Simulation summary

r²SCAN predicts that the (100) surface of Ag3AsSe4 in Pmn21 (11.9 Å thick film) has a specific surface energy of 0.29 J/m2. HSE06 predicts that a neutral vacancy on the Cu sublattice (8-fold site) in AlCu2Ag in P4mm (32-atom cell, μ_i = μ_i(pure element)) (remark: doubtful: it includes the strain energy of another functional's geometry) has a ΔE_f of 0.77 eV. N12 predicts that RuCo2Ni in P4/mmm (remark: doubtful: it includes the strain energy of another functional's geometry) has a formation energy of 0.16 eV atom⁻¹. GGA-PBEsol predicts that an In dopant on a Pb site in NbPbO3 in Pm-3m (14.3% In substitution) has a N(E) within ~0.4 eV of E_F of 0.324 states/eV per atom.